Calculated properties

Calculations on Y solute in divanadium nitride (P-31m) (rich limits from the elemental reference phases or the onset of spontaneous vacancy formation, neglecting secondary compound phases) with PBEsol on r2SCAN geometries (remark: the same calculation in r2SCAN missed its lab check) yield an equilibrium activation energy Q for diffusion via V vacancies in the V-rich limit, measured from its lowest-energy site of 5.22 eV and an equilibrium activation energy Q for diffusion via V vacancies in the N-rich limit, measured from its lowest-energy site of 3.54 eV.